DFT results

SiO₂ (amorphous, 4.1 surface OH per nm²), C atom (in a molecule with no bond to the surface; bonded to O and Ru; one of 2 alike) of intact adsorbed RuCpEt(CO)2, adsorbed at a surface density of 0.69 × 10¹⁴ per cm²
functional: r²SCAN+rVV10
remark: one small patch, and a learned potential made the glass; the surface is metastable, as it has a lower form
interatomic distance between bonded C and O atoms: 1.15 Å
interatomic distance between bonded C and Ru atoms: 1.86 Å
height above the topmost non-hydrogen atom of the adsorbate-free surface: -1.8 Å